Q: What does r2SCAN on r2SCAN+rVV10 geometries give for a T-phase (P42/nmc) HfO₂ (101) film with 5 layers of metal ions and vacuum on both sides (indexed on a 3.6 × 3.6 × 5.2 Å cell, with 2 × (O replaced by NH) on each face per 45 Å² cell) (remark: not checked against measurements; it may have no barrier to the lower form; sensitive to the arrangement of H; only metastable)?
A: The magnitude of the difference between its faces' vacuum levels is 0.00 eV.

Q: What does LDA on r2SCAN+rVV10 geometries give for a slab model of the monoclinic Hf₀.₅Zr₀.₅O₂ (111) surface (P21/c, free-standing, 5 cation layers) (Hf and Zr in alternate planes, with 6 H2O taken up on each face per 49 Å² cell) (remark: not checked against measurements; some molecules are loosely bound and turn easily; sensitive to the arrangement of H)?
A: The magnitude of the difference between its faces' vacuum levels is 0.04 eV.

Task: estimate the PBEsol on r2SCAN+rVV10 geometries result for a free-standing (001) film of 6 cation layers cut from tetragonal (P42/nmc) ZrO2 (indexed on a 3.6 × 3.6 × 5.2 Å cell, with 2 NH3 taken up on each face per 26 Å² cell) (remark: not checked against measurements; it may have no barrier to the lower form; sensitive to the arrangement of H; only metastable).
Answer: magnitude of the difference between its faces' vacuum levels 0.00 eV

Q: What does LDA on r2SCAN+rVV10 geometries give for an isolated Al₂O₃(001) slab of 6 cation layers built from the θ phase (C2/m) (indexed on a 11.8 × 2.9 × 5.6 Å cell, 2×1 cell, with 1 NH3 taken up on each face per 34 Å² cell) (remark: not checked against measurements; sensitive to the arrangement of H)?
A: The magnitude of the difference between its faces' vacuum levels is 0.00 eV.